Computed values

InVBr4 [C2/m]; r2SCAN+U+rVV10; saturation magnetisation μ_0M_s: 0.14 T; spin polarization of the density of states at the Fermi level: 14 %
Li2SrPbO4 [I-42m]; r²SCAN; magnitude of the Sr quadrupole coupling constant: 8.44 MHz; highest Sr NQR frequency: 1.41 MHz; Pb-site Vzz: -0.55 ×10²¹ V/m²; Pb-site field-gradient asymmetry parameter: 0.00; O-site Vzz: 11.4 ×10²¹ V/m²; O-site field-gradient asymmetry parameter: 0.04